We ran DFT (PBE) on a (100) slab of tetragonal TiNbO<sub>4</sub> (P-42<sub>1</sub>m, #113) (7.0 Å thick film) (remark: doubtful) and found that its average DOS within approximately ±0.2 eV of the Fermi level is 0.253 states/eV per atom. We ran DFT (PBE) on a (100) slab of orthorhombic WFeCo<sub>2</sub>P<sub>2</sub> (Pmn2<sub>1</sub>, #31) (5.4 Å thick film) and found that its average DOS within approximately ±0.2 eV of the Fermi level is 0.923 states/eV per atom, its spin polarisation of the electronic states near the Fermi level is 1.15 % and its maximum site-projected spin moment is 1.704 μ_B.